Simulation summary

r2SCAN+rVV10 gives the (111) surface of InCl [P4/nmm] a γ_surf of 0.26 J m⁻².
DFT (r2SCAN) predicts that the half-Heusler IrMnSb (110) surface has a γ_surf of 1.30 J m⁻².
DFT (r2SCAN) predicts that the V₂O₅ (201) surface [No. 62] has a γ_surf of 0.33 J m⁻².
DFT (r2SCAN) predicts that the Sc₂AuLi₂O₄Cl (011̄5) surface [No. 166] (remark: perhaps lowered by a distortion) has a γ_surf of 0.64 J m⁻².